First-principles data

Cu₆CoO₈ in Fm3̄m
functional: r2SCAN+U
states at the Fermi level: 0.23 per eV per atom

Ca₂Ir₂Ge in C2/c
functional: r2SCAN meta-GGA
resistivity times mean free path along worst axis: 154 ×10⁻¹⁶ Ω m²

La₆BiSb₂Se₃ in C2/m
functional: r2SCAN+rVV10
field gradient Vzz (Bi): 3.25 ×10²¹ V/m²
field gradient's asymmetry (Bi): 0.19
quadrupole coupling size (Bi): 33.2 MHz
highest NQR line (Bi): 5.51 MHz
field gradient Vzz (Sb): 1.77 ×10²¹ V/m²
field gradient's asymmetry (Sb): 0.11

CaAgAu₃ in Cmcm
functional: r2SCAN meta-GGA
remark: elastically unstable
elastic constant (C11): 145 GPa
elastic constant (C12): 66.1 GPa
elastic constant (C13): 42.3 GPa
elastic constant (C22): 141 GPa
elastic constant (C23): 66.1 GPa
elastic constant (C33): 116 GPa

CsYGeI₆ in P312
functional: r2SCAN+rVV10
mean Bader charge (Cs): 0.84 e
mean Bader charge (Y): 1.98 e
mean Bader charge (Ge): 0.80 e
mean Bader charge (I): -0.60 e

CaYCuSe₂S in Cmcm
functional: r2SCAN meta-GGA
shear modulus: 26.7 GPa
Young's modulus: 69.6 GPa
Poisson ratio: 0.31
density: 4.79 g/cm³
hydrostatic bulk modulus: 59.6 GPa
universal anisotropy index: 2.4

Al2P2Se6 in R3
functional: r2SCAN+rVV10
gap slope with pressure: -42.6 meV/GPa
calculated gap slope with log volume: 1.07 eV
calculated least direct gap slope with log volume: 0.80 eV
hydrostatic bulk modulus: 25.0 GPa

V₆Mo₅Al in Immm
functional: r2SCAN meta-GGA
mean Bader charge (V): 0.61 e
mean Bader charge (Mo): -0.75 e
mean Bader charge (Al): 0.13 e